{"formula": "WMoS4", "sg": "P-3m1", "xc": "r2SCAN+rVV10", "calculated least direct gap slope with log volume [eV]": -0.99, "hydrostatic bulk modulus [GPa]": 40.8}
{"formula": "orthorhombic CaInF₅", "sg": "Immm, no. 71", "xc": "r2SCAN", "calculated least direct gap slope with log volume [eV]": -4.90, "hydrostatic bulk modulus [GPa]": 70.2}
{"formula": "polar orthorhombic zirconia", "observed": "ZrO2 (phase not stated): bulk modulus 212 GPa", "xc": "r2SCAN", "calculated least direct gap slope with log volume [eV]": -0.84, "hydrostatic bulk modulus [GPa]": 205}
{"formula": "monoclinic BaGaTaO₅", "sg": "C2/c, no. 15", "xc": "r2SCAN", "calculated least direct gap slope with log volume [eV]": -3.57, "hydrostatic bulk modulus [GPa]": 118}
{"formula": "CsCdAuS2", "sg": "Cmme", "xc": "r2SCAN+rVV10", "calculated least direct gap slope with log volume [eV]": 2.18, "hydrostatic bulk modulus [GPa]": 25.8}
{"formula": "CuFeRh4Se8", "sg": "F-43m", "xc": "r2SCAN", "calculated least direct gap slope with log volume [eV]": 1.20, "log moment slope with log volume": 0.36, "hydrostatic bulk modulus [GPa]": 95.5}
{"formula": "Cu3(P2O7)2", "sg": "P-1", "xc": "r2SCAN", "calculated least direct gap slope with log volume [eV]": 0.34, "hydrostatic bulk modulus [GPa]": 31.1}
{"formula": "triclinic MgV₄O₁₀", "sg": "P1̄, no. 2", "xc": "r2SCAN+U", "calculated least direct gap slope with log volume [eV]": 1.77, "log moment slope with log volume": 0.12, "hydrostatic bulk modulus [GPa]": 55.5}